CaAu2GaGe [P4/nmm] | DFT (r2SCAN) | mean Bader charge (Ca): 1.46 e | mean Bader charge (Au): -0.97 e | mean Bader charge (Ga): 0.41 e | mean Bader charge (Ge): 0.07 e
ZrRhB4 [Pbam] | DFT (r2SCAN) | mean Bader charge (Zr): 1.89 e | mean Bader charge (Rh): -0.18 e | mean Bader charge (B): -0.43 e
MnRu4Al3 [P4/mmm] | DFT (r2SCAN) | mean Bader charge (Mn): 0.73 e | mean Bader charge (Ru): -1.71 e | mean Bader charge (Al): 2.04 e
Sr2TiPt4Sn3 [P-4m2] | DFT (r2SCAN) | mean Bader charge (Sr): 1.42 e | mean Bader charge (Ti): 1.37 e | mean Bader charge (Pt): -1.41 e | mean Bader charge (Sn): 0.47 e